Calculated properties

When Ta$_{2}$ZrC$_{2}$Si (#164) is calculated with DFT-r2SCAN, the density of states within about 0.2 eV of the Fermi level is 0.562 states/eV per atom.
When Ta$_{2}$VTi$_{2}$C$_{5}$ (#166) (+3% biaxial strain in the (0001) plane) is calculated with DFT-PBEsol, the density of states within about 0.2 eV of the Fermi level is 0.399 states/eV per atom.
When a two-dimensional structure of AuSb (on the lattice of InSb) is calculated with DFT-PBEsol, the density of states within about 0.2 eV of the Fermi level is 0.801 states/eV per atom.
When Al$_{2}$In$_{2}$Ca (#44) is calculated with DFT-PBE, the density of states within about 0.2 eV of the Fermi level is 0.302 states/eV per atom.
When SnLiMg (#216) is calculated with DFT-PBE, the density of states within about 0.2 eV of the Fermi level is 0.445 states/eV per atom, the mean Fermi velocity is 8.308 10⁵ m/s, the shear modulus (Hill average) is 12.87 GPa, the Young's modulus (Hill average) is 34.24 GPa, the elastic constant C11 is 48.01 GPa and the elastic constant C12 is 26.33 GPa.
When WN (P63mc) (on the lattice of NbN) is calculated with LDA (VWN), the density of states within about 0.2 eV of the Fermi level is 0.807 states/eV per atom and the mean Fermi velocity is 3.635 10⁵ m/s.
When CoIr$_{2}$Ru$_{3}$ (#12) (+1% biaxial strain in the (100) plane) is calculated with DFT-PBE, the density of states within about 0.2 eV of the Fermi level is 1.066 states/eV per atom, the spin polarisation near the Fermi level is -2.23 % and the largest spin moment on one atom is 0.810 μB.
When WMoSi4 (P4/mmm) (+1% uniaxial strain along [110]) is calculated with DFT-PBEsol, the density of states within about 0.2 eV of the Fermi level is 0.085 states/eV per atom, the energy relative to the unstrained cell is 1.851 meV/atom and the uniaxial stress, positive in tension is 4.470 GPa.
We ran DFT-PBEsol on AuGaAl (F-43m) (+1.5% biaxial strain in the (001) plane) and found that its density of states within about 0.2 eV of the Fermi level is 0.295 states/eV per atom, its mean Fermi velocity is 11.13 10⁵ m/s, its energy relative to the unstrained cell is 2.271 meV/atom and its mean in-plane stress, positive in tension is 1.394 GPa.
When CoNiAl (I4mm) (-1.5% uniaxial strain along [110]) is calculated with DFT-PBE, the density of states within about 0.2 eV of the Fermi level is 1.440 states/eV per atom, the mean Fermi velocity is 1.780 10⁵ m/s, the spin polarisation near the Fermi level is -58.98 %, the largest spin moment on one atom is 0.757 μB, the energy relative to the unstrained cell is 0.887 meV/atom and the uniaxial stress, positive in tension is -0.344 GPa.
We ran DFT-PBE on FeTe2 (P-3m1) (remark: not the ground state) and found that its density of states within about 0.2 eV of the Fermi level is 1.150 states/eV per atom, its mean Fermi velocity is 2.220 10⁵ m/s, its spin polarisation near the Fermi level is -68.84 % and its largest spin moment on one atom is 1.533 μB.
When WNbS$_{4}$ (#187) (+0.5% biaxial strain in the (0001) plane) is calculated with DFT-PBE, the density of states within about 0.2 eV of the Fermi level is 0.427 states/eV per atom.